{"formula": "an uncharged 180° domain wall in an SnS-type monolayer of Ge2STe (Ge and S above, Ge and Te below)", "case": "started between two rows, two walls per 6 cells", "xc": "PBEsol", "remark": "not checked against measurements; the wall may be at a saddle, and functionals differ widely", "wall energy (negative if stripes are preferred) [meV/Å]": 49.08, "peak polar displacement between the walls as a share of the uniform layer's": 0.87}
{"formula": "1L PbGeTe2 (SnS-type, Ge/Te upper sublayer, Pb/Te lower sublayer) with a neutral 180° domain wall", "case": "started on a row with a lower metal, two walls per 10 cells", "xc": "PBEsol", "remark": "not checked against measurements; the wall may be at a saddle, and functionals differ widely", "wall energy (negative if stripes are preferred) [meV/Å]": 27.75, "wall width (from the steepest gradient between rows) [Å]": 6.3, "peak polar displacement between the walls as a share of the uniform layer's": 0.99}